According to r2SCAN+rVV10//rev-vdW-DF2, MoCl4_ads + H_ads → MoCl3_ads + HCl_ads on the Si-terminated tetragonal MoSi2(112) surface pre-covered by 7.3 hydrogen atoms per square nanometre (1.24 nm² of surface per periodic cell) (remark: the same calculation in rev-vdW-DF2 missed its lab check on clean surfaces' barriers; the barrier may be too high, as the path starts above the reactants' lowest state; the surface itself rearranges; the layer rearranges into a higher form than its reference, and a lower one may exist; the barrier may be too low, as DFT didn't follow the whole path; only an estimate, as no saddle converged) has a transition-state energy relative to the separately adsorbed reactants of 1.87 eV and a ΔΔE_TS (covered − clean, each vs. gas phase) of 1.13 eV.

At the optB88-vdW//rev-vdW-DF2 level, ZrCpCl3* + AlH3* → ZrCpCl2* + AlH3Cl* on Al-terminated D0_23-ZrAl3(110) (remark: the same calculation in rev-vdW-DF2 missed its lab check; the saddle is mainly another motion than the bond's breaking; further bonds break past the saddle) shows a transition-state energy relative to the separately adsorbed reactants of 0.54 eV.

At the RPBE//rev-vdW-DF2 level, the reaction Rh(CH2CHCHCH2)(Cp)* + O* → Rh(cyclo[CCHCHCHCH])(CH2CHCHCH2)* + OH* on Rh(211) precovered with 7.9 O per nm² (1.78 nm² of surface per periodic cell) (remark: the layer rearranges into a higher form than its reference, and a lower one may exist; the barrier may be too high, as the path starts above the reactants' lowest state; the surface itself rearranges) shows a transition-state energy relative to the separately adsorbed reactants of 1.88 eV.